Computed values

monoclinic ZrO2 (P21/c), vacancy of O next to a vacancy of O, charge -1, spin 1/2, on the O site with 4 Zr at a mean 2.21 Å and the O site with 4 Zr at a mean 2.21 Å, about Ci symmetry, nucleus: Zr with 6 O at 2.05 to 2.29 Å, 3.36 Å from the atom with the most spin, mean of 2 alike | DD-PBE0 on HSE06 geometries (remark: hardly checked against measurements for such a metal; much of the isotropic part may be the PAW potential's error; the isotropic part is numerically unsure by about 3 MHz; the orbital term is left out, and may be large; the isotropic part lacks core polarization) | isotropic ⁹¹Zr HFCC: 16.9 MHz
HZO (Pc), defect pair of an aluminum-for-zirconium substitution and a vacant oxygen site, polar orthorhombic phase, Hf and Zr in alternate (001) planes, charge +2, spin 1/2, on the O site with 2 Hf and 2 Zr at a mean 2.19 Å, about C1 symmetry, nucleus: Zr with 7 O at 2.04 to 2.51 Å, 2.51 Å from the atom with the most spin | PBEsol on HSE06 geometries (remark: the isotropic part is numerically unsure by about 3 MHz; the isotropic part lacks core polarization) | isotropic ⁹¹Zr HFCC: 4.47 MHz